Calculated properties

C14H10N8S2 (P-1) was studied in HSE06, where its theoretical band gap equals 3.9 eV.

Within HSE06, monoclinic rubidium thallium technetium bromide RbTl2TcBr8 (P2/m) is found to have a theoretical band gap of 0.4 eV.